DFT results

Si(OEt)4 adsorbed on a free monolayer of h-BN, coverage 0.74 per nm², intact / RPBE-D3//r2SCAN+rVV10 (remark: not checked against measurements) / E_ads (negative for stable adsorption) -0.68 eV
H2O on the 2×1 reconstructed Si(100) surface terminated by one H per dimer atom, coverage 0.85 per nm², intact / RPA+rSE@PBEsol//r2SCAN+rVV10 (remark: not checked against measurements) / E_ads (negative for stable adsorption) -0.26 eV
Zr(NEtMe)4 adsorbed on bare α-quartz SiO2(0001), closed by siloxane bridges, coverage 0.70 per nm², intact / HSE06-D3//r2SCAN+rVV10 (remark: not checked against measurements) / E_ads (negative for stable adsorption) -0.99 eV
EtSH adsorbed on β-Si3N4(0001) with 6.0 OH and 6.0 NH per nm², coverage 0.67 per nm², intact / ωB97M-V//r2SCAN+rVV10 (remark: not checked against measurements; the surface is metastable, as it has a lower form) / E_ads (negative for stable adsorption) -0.56 eV
O atom adsorbed on an otherwise clean α-Al2O3(0001) slab, coverage 0.73 per nm² / RPBE-D3//r2SCAN+rVV10 (remark: not checked against measurements) / E_ads (negative for stable adsorption) -2.05 eV / adsorption energy E_ads, with ½ E(O2) as the adsorbate reference 0.85 eV
Al(CH3)3 adsorbed on Al/Ni-terminated NiAl(110) precovered with 1.2 iPr-amd per nm², 1.64 nm² cell, iPr-amd: N,N'-diisopropylacetamidinate / r2SCAN+rVV10//rev-vdW-DF2 (remark: the same calculation in rev-vdW-DF2 missed its lab check on clean surfaces) / adsorption energy (negative values indicate binding) -0.75 eV
GaCl3 on F-terminated monoclinic HfO2(-111), 18.3 F per nm², coverage 0.76 per nm², intact / ωB97M-V//r2SCAN+rVV10 (remark: not checked against measurements; counts from the monomer, though the vapour can be largely dimers; the surface is metastable, as it has a lower form; a bond of the surface opens) / E_ads (negative for stable adsorption) -1.02 eV
PH3 adsorbed on bare Cu(111), coverage 1.14 per nm², intact / RPA@PBEsol//r2SCAN+rVV10 (remark: not checked against measurements) / E_ads (negative for stable adsorption) -0.64 eV